Calculated properties

At the ωB97M-V/SMD//B3LYP-D4 with no outer waters level, Mn(C3H4N2)(OH)(H2O)4⁺ (aq) (distorted octahedral, sextet, ligand bound by 1 ring N, protonated at ring N; ligand, in any protonation state: imidazole) shows a Wiberg bond index between Mn and the ring N of the ligand of 0.21, a Wiberg bond order of the Mn–hydroxide bond of 0.29, a lowest Mn–H2O bond order (Wiberg) of 0.07 and a WBI_max(Mn–OH₂) of 0.14.